crystal	case	method	remark	Arrhenius activation energy referenced to the adsorbed state at 250 °C [eV]	log10 of the surface reaction rate constant relative to the adsorbed state, k in s⁻¹, T = 250 °C	log10(k_rev/s⁻¹) at 250 °C	log10 γ (γ = reaction probability per collision) at 250 °C
a-SiO2 with a surface OH coverage of 4.1 per nm²	reaction O-H* + AlEt3 → O-AlEt2* + C2H6 (AlEt3 = triethylaluminium) at a full inhibitor layer of (dimethylamino)trimethylsilane (bound by SiMe3(NMe2) + H* → SiC3H9* + C2H7N; 2.8 per nm²), surface cell area 1.45 nm², p = 10 Pa	transition-state theory on optB88-vdW//r²SCAN+rVV10	not checked against measurements; one patch of a glass that a learned potential made; the slab has a lower form; with estimated vibrations	1.65	-6.0	-18.8	-16.2